Simulation summary

r²SCAN+rVV10 predicts that the reaction C=C + HF → C(F)-CH of one molecule with one C=C bond in amorphous hydrogenated carbon (a-C:H) containing 36 at.% hydrogen (C$_{96}$H$_{54}$ model) (at one 1.37 Å bond picked for a low product, with the attacked C bonded to 1 H and 2 C, and the double bond's other C to 3 C at angles of 108° and 127° to the bond, in the product) (remark: the glass is a bond-switching model) has a distance from the attacked C to the double bond's other C of 1.62 Å, a C(attacked)–F(molecule) distance of 1.43 Å, a distance between the F of the molecule and the transferred H of 3.16 Å and a distance from the double bond's other C to the transferred H of 1.06 Å.